First-principles data

Crystal  Space group  Case  Theory  Remark  Result
pristine Ru(0001)  -  reaction AlEt3 → AlEt2* + Et* (AlEt3 = triethylaluminium) at a full inhibitor layer of aniline (bound by aniline → C6H6N* + ½ H2; 1.9 per nm²), less one molecule per cell,, 10 Pa gas pressure, 1.57 nm² cell  transition-state theory on rev-vdW-DF2//r2SCAN+rVV10  not checked against measurements; an unconfirmed saddle; with estimated vibrations  log10 k_r (reverse reaction, k_r in s⁻¹) at 250 °C 11.8; log10 of the site-normalised forward rate (s⁻¹) at 250 °C, reverse step neglected 4.3
amorphous hydrogenated silicon carbonitride (a-SiCN:H) containing 39 at.% hydrogen (Si36N22C28H54 model)  -  reaction Si-C + HCl → Si-Cl + H-C of one molecule with one Si-C bond, scissile bond of 1.92 Å chosen to give a low-energy transition structure, attacked Si center bearing 2 N and 2 C, departing C bearing 1 H and 3 Si, angled 93°, 102° and 146° from that bond  PBE0-D3(BJ) on r2SCAN+rVV10 geometries  the same calculation in r2SCAN+rVV10 missed its lab check on reaction energies; the glass is a bond-switching model  energy change on reaction, starting from the free gas and the gas-free glass (negative when favoured) -1.17 eV
bixbyite In2O3  No. 206  Ag_In defect, In site with C2 symmetry, neutral charge state  HSE06 hybrid DFT  -  minimum principal value of the onsite force-constant tensor Φ_ii of the silver atom 9.3 eV/Å²; on-site IFC of Ag (intermediate axis) 27.9 eV/Å²; largest eigenvalue of the on-site force-constant matrix of Ag 28.9 eV/Å²
the gas-phase dissociation SnF4(CO) → SnF3(CO) + F  -  -  B2GP-PLYP-D3(BJ)//ωB97X-D3(BJ)  not checked against measurements  D_0 4.63 eV
otherwise H-covered 3C-SiC(001)-2×1  -  band of the bend of SiH bonded to two C and Si (the higher in wavenumber of 2 such; one mode per cell) at the reacting site after the step C2H2(g) → C2H2* (at the two atoms of one dimer (bare Si and bare Si)), simulation cell of 1.5 nm²  DFT (PBEsol)  not checked against measurements; the product may have lower forms; less sure, as it couples to atoms that were held  infrared intensity I_⊥ (per cell, field perpendicular to the surface plane) 0.0 km/mol
amorphous In-Ga-Zn oxide (In:Ga:Zn = 1:3:2)  -  O atom (bonded to 1 In and 2 Ga; 3.35 Å from the defect) at an O vacancy holding one H (charge -1; as H on metal; the missing O was bonded to 2 In and 1 Ga; nearest metals In at 1.4 Å, In at 1.8 Å, Ga at 2.3 Å, Zn at 3.4 Å and Zn at 3.4 Å)  r2SCAN meta-GGA  not checked against measurements; a learned potential made the glass; metals trap two of the electrons, and in HSE06 such forms are almost never as stable as charge +1; without the cell's charged background, about 0.2 eV higher per unit of positive charge; with the core hole its sign may differ  initial-state O 1s binding energy relative to the average for oxygen in the defect-free film -0.19 eV; initial-state contribution to the O 1s binding energy shift, referenced to the same atom with no defect present -0.22 eV
monoclinic HfO2  P21/c  Co on Hf's site, charge +2, spin 3/2, about C1 symmetry, nucleus: O with 3 Hf at 2.13 to 2.20 Å, 2.9 Å from the atom with the most spin  r2SCAN on HSE06 geometries  a lower, rearranged state exists; the ground state is unsure  ¹⁷O quadrupole coupling constant -10.6 MHz; ∫(ρ↑ − ρ↓) dV over the atom's Voronoi cell 0.678 electrons
Ga dangling bond back-bonded to three N atoms near the interface of SiO2 on the polar faces of Al0.25Ga0.75N  -  0.6 Å into the Al0.25Ga0.75N from interface 1, the metal face, (0001), of Al0.25Ga0.75N against SiO2, total charge 0, reaction: Ga• + HCl → Ga-Cl + H  r2SCAN+rVV10  one path at one site in one model; the released atom ends up bonded, not free; an end point may not be fully relaxed; may include a change elsewhere in the stack; more than one step, with one saddle converged; not checked against measurements  E_TS − E(DB⁰) − E(HCl, gas) 0.37 eV
low-density a-InGaZnO4 (ρ = 5.24 g/cm³)  -  Ga atom (bonded to 5 O; 3.83 Å from the defect) at an O vacancy (charge +2; the missing O was bonded to 1 Ga and 2 Zn; nearest metals Zn at 1.9 Å, Zn at 2.0 Å, Ga at 2.2 Å, Zn at 3.3 Å and Ga at 3.5 Å)  r2SCAN meta-GGA  not checked against measurements; a learned potential made the glass; without the cell's charged background, about 0.2 eV higher per unit of positive charge; with the core hole its sign may differ  initial-state Ga 1s binding energy relative to the average for gallium in the defect-free film 0.10 eV; initial-state contribution to the Ga 1s binding energy shift, referenced to the same atom with no defect present 0.12 eV
amorphous mixed oxide of indium, gallium and zinc in the atomic proportions 5:1:6  -  Zn atom (bonded to 5 O; to 4 O without the defect; 2.61 Å from the defect) at interstitial H (charge -1; as a hydroxyl; nearest metals In at 2.5 Å, In at 2.6 Å, Zn at 2.6 Å, Zn at 2.7 Å and In at 2.9 Å)  LAK on r2SCAN geometries  such values missed their lab check; a learned potential made the glass; it may ionize in a larger cell; metals trap two of the electrons, and in HSE06 such forms are almost never as stable as charge +1; includes a lasting rearrangement of the glass  ⁶⁷Zn quadrupole coupling constant (C_Q) 19.1 MHz
parallel bilayer of WSe2 with its upper layer shifted 1/6 of the cell's long diagonal from AbA AbA stacking  -  under a vertical pressure of 1 GPa, sites lettered from the bottom, anions in capitals, AbA BcB is at 1/3  r2SCAN+rVV10  not checked against measurements  energy (enthalpy) difference with respect to the AbA BcB configuration 62.91 meV per unit cell; spacing of the atomic planes bounding the van der Waals gap 3.478 Å; ΔV (top vacuum − bottom vacuum) -11.1 mV
GaN(000-1) surface with hydrogen adatoms  -  neutral C atom on N's site, 0.75 ML H coverage, 1.05 nm² surface cell  r2SCAN+rVV10  the polar slab has an unscreened field  Bader charge of the C atom (in the top atomic layer (a covered site)) -1.24 e; Bader charge of the C atom (in the top atomic layer (a threefold site)) -1.35 e; Bader charge of the C atom (in the third atomic layer) -1.55 e; Bader charge of the C atom (in the fifth atomic layer) -1.50 e
model native oxide of Cu: Cu2O(100), bridging OH coverage 5.6 per nm²  -  inhibitor layer of acetylacetone (enol) (bound by Hacac + OH* → C5H7O2* + H2O), 1.43 nm² supercell, coverage of 0.7 molecules/nm²  r2SCAN+rVV10  -  mean d_O-Cu at the adsorbate-surface interface 2.00 Å; mean Bader charge of the largest adsorbed fragment of a molecule -0.73 e; supercell dipole moment change from the uninhibited surface, positive when the positive end points to the vacuum 0.25 e Å
alpha-quartz SiO2  P3221  interstitial Cr  r2SCAN meta-GGA  -  net atomic charge of Cr from Bader analysis, defect charge state +3 1.91 e; net atomic charge of Cr from Bader analysis, defect charge state +2 1.51 e; net atomic charge of Cr from Bader analysis, defect charge state +1 0.94 e; net atomic charge of Cr from Bader analysis, defect charge state 0 0.93 e; net atomic charge of Cr from Bader analysis, defect charge state -2 0.96 e
dissociation of an isolated YF3 molecule into YF2 and F⁻ upon capture of a free electron  -  -  PBE0-D3(BJ)//ωB97X-D3(BJ)  not checked against measurements  thermochemical threshold at 0 K 3.29 eV
sphalerite ZnTe  -  Ti_i defect  HSE06 hybrid DFT  -  minimum Ti–Zn interatomic distance in charge state +2 2.83 Å; minimum Ti–Zn interatomic distance in charge state +1 2.78 Å
amorphous gallium zinc oxide with an atomic Ga:Zn ratio of 1:5  -  Zn atom (bonded to 4 O; 3.81 Å from the defect) at an O vacancy holding one H (charge +1; as H on metal; the missing O was bonded to 4 Zn; nearest metals Zn at 1.8 Å, Zn at 1.9 Å, Zn at 1.9 Å, Zn at 2.7 Å and Ga at 3.8 Å)  LAK on r2SCAN geometries  such values missed their lab check; a learned potential made the glass  ⁶⁷Zn quadrupole coupling constant (C_Q) -33.6 MHz
gas-phase dissociative ionization e⁻ + SbHMe2 → SbMe2 + H⁺ + 2 e⁻  -  -  r2SCAN-D4//ωB97X-D3(BJ)  not checked against measurements  thermochemical threshold at 0 K 16.33 eV
gaseous Ti(C5Me5)(OMe)2  -  name: dimethoxo(pentamethylcyclopentadienyl)titanium  ωB97M-V//ωB97X-D3(BJ)  a ground state's spin is unsure; more diffuse functions might bind the anion more; the ion is at best metastable  Ti 3d contribution to the orbital occupied by the extra electron at the optimized anion geometry 72 %; Ti 4s contribution to the orbital occupied by the extra electron at the optimized anion geometry 16 %; C 2p contribution to the orbital occupied by the extra electron at the optimized anion geometry 6 %; root-mean-square radius of the excess electron's orbital at the optimized anion geometry 1.8 Å
cubic Rh  No. 225  isolated [100] nanowire with a diameter of 0.98 nm, made, 21 atoms/cell  r2SCAN meta-GGA  magnetic here, unlike the bulk, perhaps spuriously; functionals differ widely on its moments  g(E_F), electronic density of states per atom at the Fermi level 1.80 states/(eV atom)
oxygen atom transfer between MoO2Br2 and CO to give MoOBr2 and CO2 in the gas phase  -  -  ωB97X-D3(BJ)  -  Hirshfeld charge of Mo in the first product 0.67 e; new C–O bond length in the second product 1.16 Å; Mayer bond index for the C-O bond formed in the second product 2.11; q(C) (Hirshfeld, second product) 0.35 e
orthorhombic TiSi2  No. 70  helium trapped by the silicon vacancy, He coordinated by 1 Ti, vacancy formation energy included, He referenced to He gas and removed Si to elemental Si  RPBE on rescaled r2SCAN geometries  not checked against measurements  dissolution energy neglecting zero-point vibrations 3.82 eV; ΔE_sol (with r2SCAN ZPE correction) 3.91 eV
a single Cu adatom at an A step (with a square microfacet), with Ru in every second site of its edge, of Cu(111)  -  -  transition-state theory on r2SCAN+rVV10 with PBEsol's prefactor  this method missed its lab check on barriers; the added element's arrangement is assumed; only a scale, as the barrier is under 3 kT  terrace hopping rate per path at 250 °C 2.2e+11 s⁻¹; terrace hopping rate per path at 400 °C 3.6e+11 s⁻¹
Pt  Fm-3m  Ag on Pt's site at the intrinsic stacking fault on (111)  r2SCAN meta-GGA  not checked against measurements  segregation energy at the site closest to the fault plane (negative = bound) -0.067 eV
pristine Mo(110)  -  reaction ZnEt2 → ZnEt* + Et* (ZnEt2 = diethylzinc), supercell area of 1.12 nm²  r2SCAN+rVV10  the saddle may be that of another motion  q_Bader of the reacting Mo atom at the transition state 0.23 e; q_Bader of the reacting Zn atom at the transition state 0.35 e; q_Bader of the reacting C atom at the transition state -0.37 e
cubic Al  No. 225  substitutional Te on the Al site at the (111) intrinsic stacking fault, referenced to the corresponding site in the bulk crystal  r2SCAN (VASP)  not checked against measurements  E_site at d = 1.2 Å from the fault center (hexagonal layer) -0.162 eV; site energy ΔE in a cubic (ABC) stacking environment, 3.5 Å from the central plane of the planar defect -0.033 eV; site energy ΔE in a cubic (ABC) stacking environment, 5.8 Å from the central plane of the planar defect -0.023 eV; site energy ΔE in a cubic (ABC) stacking environment, 10.4 Å from the central plane of the planar defect 0.013 eV
initially bare α-Al2O3(0001) slab carrying 5.1 adsorbed HCl per nm²  -  cell area 1.37 nm²  r2SCAN+rVV10  from a provisional projection  ⟨ICOHP⟩ of H–O bonds, added H bound to 1 O -9.14 eV; mean ICOBI per H–O bond, added H with 1 O neighbours 0.76
hexagonal TaSi2  No. 180  randomly located silicon vacancy defects (V_Si), 12.2 defects per 100 lattice sites, i.e. 18% of the Si sublattice  r2SCAN on PBEsol geometries  -  g(E_F), electronic density of states per atom at the Fermi level 0.39 states/(eV atom)
gas-phase reaction Rh(hfac)(cod) → Rh(cod) + hfac  -  cod: 1,5-cyclooctadiene, hfac: hexafluoroacetylacetonato  a collision-limit estimate on r2SCAN-D4//PBE0-D3(BJ)  not checked against measurements  log10(k∞,max/s⁻¹) at 200 °C -29.9; log10(k∞,max/s⁻¹) at 300 °C -20.8; log10(k∞,max/s⁻¹) at 400 °C -14.4
reactant complex (RC) for the abstraction MoO2I2(g) + CH3(g) → MoO2I(g) + CH3I(g)  -  spin doublet  ωB97X-D3(BJ)  -  entropy relative to the separated reactants at 298 K and 1 bar -121.0 J/(mol K); bond length d_Mo–C of the additional bond between the two reacting species 2.09 Å; Mayer bond order of the additional Mo–C bond between the two reactants 1.08; Hirshfeld group charge Q of the atoms originating from the first reactant 0.08 e; total spin population on the atoms of the first reactant 1.00
wurtzite-type AlN with calcium substituted on 8.33% and titanium on 8.33% of the cation sites  -  (0001) film, +1% biaxial strain, one Al40Ca4Ti4N48 SQS, single-domain  r2SCAN+rVV10  not checked against measurements  33 component of the piezoelectric stress tensor e 1.91 C/m²; 31 component of the piezoelectric stress tensor e -0.50 C/m²; 15 component of the piezoelectric stress tensor e -0.25 C/m²; effective e31 of a clamped film -1.31 C/m²
tetragonal Al3Zr  No. 139  C_i defect, D0₂₃ structure  DFT (PBEsol)  not checked against measurements  relative formation energy of C (most stable site = 0) under extreme Al-rich conditions, at which a native defect forms at no energy cost 0.00 eV; relative formation energy of C (most stable site = 0) under extreme Zr-rich conditions, at which a native defect forms at no energy cost 0.00 eV; ΔE_f relative to the most stable C site (midpoint chemical potentials) 0.00 eV